Calculations on rhombohedral CoNi3Fe4 [R3m] with DFT-PBEsol yield a N(E) within ~0.2 eV of EF of 1.215 states/eV per atom, a degree of spin polarisation around EF of -31.96 % and a largest atomic spin magnetic moment of 2.446 μB. With SCAN+rVV10, we obtain for MgCdZnTe3 [P63mc] an atomic volume of 31.9 Å³/atom. With r²SCAN+D4, we obtain for hexagonal mercurous fluoride [P6_3mc] a N(E) within ~0.2 eV of EF of 0.265 states/eV per atom and an avg. Fermi velocity vF of 7.231 10⁵ m/s. With DFT (r2SCAN), we obtain for rhombohedral Ba2AuO2Br [R-3m] an electron effective mass of 0.66 m₀.